Calculated properties

r2SCAN predicts that a substrate-free layer, 0.5 nm thick, parallel to the (001) plane of orthorhombic titanium monosilicide (Pnma) (8 atomic layers, both surfaces Si/Ti-terminated and cleaved 1.13 Å above the next Si/Ti layer) has a relaxed interlayer spacing (layers 1 and 2 from the top, negative as they have swapped) of -0.214 Å, a relaxed interlayer spacing (layers 2 and 3 from the top) of 0.982 Å and a relaxed interlayer spacing (layers 3 and 4 from the top) of 0.205 Å.
r2SCAN gives a free-standing 0.66 nm thick (111) film of Rh (Fm-3m) (3 atomic layers, with 8 H atoms/nm² adsorbed in an ordered layer on the top face) (remark: magnetic here, unlike the bulk, perhaps spuriously) a relaxed interlayer spacing (layers 1 and 2 from the top) of 2.186 Å and a relaxed interlayer spacing (layers 2 and 3 from the top) of 2.158 Å.